Simulation summary

Formula  Symmetry  Method  Remark  ΔEf [eV/atom]
PbBaCl4  P4/mmm, #123  RPA@r2SCAN  -  -2.1
ordered Ba0.25Sr0.25Ca0.5ZnSi  C2/m, #12  PBEsol  -  -0.4
In2AsSb2P5  I-4m2  LDA  doubtful: it includes the strain energy of another functional's geometry  0.2
NbSn2Se6  C2/m  MACE-MPA-0 (machine-learned potential)  doubtful: it includes the strain energy of another functional's geometry  -0.5
K2SiS3  C2/m  HSE06  -  -1.2
GeSe3  P21/m, #11  SOGGA  doubtful: it includes the strain energy of another functional's geometry  -0.1
BiCdKBr6  P312, #149  MS2  doubtful: it includes the strain energy of another functional's geometry  -1.1
AuAgCs2Cl5F  Fmm2, #42  PBEsol  -  -1.2
ordered Ir3In0.5Al0.5  P4/mmm, #123  SG4  -  -0.1
PbCoZrLi  P4222, #93  r2SCAN  -  -0.1
WMn2InB4  Pmmm  PET-OMat-S (machine-learned potential)  -  -0.2
W2Au  C2/m  WC  doubtful: it includes the strain energy of another functional's geometry  0.3